- 3R-NbS2 (R3m), +1% uniaxial strain along [11-20]: rev-vdW-DF2 calculated band gap 0.00 eV; vs observed: unstrained NbS2 (2H, P63/mmc): band gap = 0 eV (a metal, no gap)
- La2Ni3 (P-3m1, #164): DFT-PBEsol density 6.930 g/cm³, mean distance to the nearest neighbour 2.485 Å, lattice constant a 4.058 Å, lattice constant c 7.625 Å, mean distance from the La site to its first shell of neighbours 2.631 Å
- Au2CaSi2Sr (P-3m1, #164): DFT-r2SCAN calculated band gap 0.00 eV
- AuGe4 (Ccce): DFT-PBEsol volume 18.6 Å³ per atom